Calculated properties

r2SCAN meta-GGA predicts that a statistically disordered mixed crystal of CuAl0.625Ga0.375Se2 in No. 122 has an energy of mixing of 0.7 meV per atom, an interaction parameter Ω of 0.011 eV per shared site, a mass per unit volume of 5.06 g/cm^3 and a volume expansion relative to Vegard's rule of 0.0 %.

r2SCAN+U predicts that a statistically disordered mixed crystal of LaTi0.25Cr0.75O3 in No. 62 has an energy of mixing of 3.4 meV per atom, an interaction parameter Ω of 0.090 eV per shared site, a total spin moment per atom of 0.00 μB/atom, a mass per unit volume of 6.58 g/cm^3 and a volume expansion relative to Vegard's rule of 0.1 %.

r2SCAN+U gives a random alloy of Cr0.75Ru0.25O2 in P42/mnm an energy of mixing of -0.8 meV per atom, an interaction parameter Ω of -0.012 eV per shared site, a total spin moment per atom of 0.57 μB/atom, a mass per unit volume of 5.41 g/cm^3 and a volume expansion relative to Vegard's rule of 1.2 %.

r2SCAN meta-GGA gives a statistically disordered mixed crystal of SiGe (25.5% Ge) in No. 227 an energy of mixing of 6.7 meV per atom, an interaction parameter Ω of 0.035 eV per shared site, a mass per unit volume of 3.16 g/cm^3 and a volume expansion relative to Vegard's rule of -0.4 %.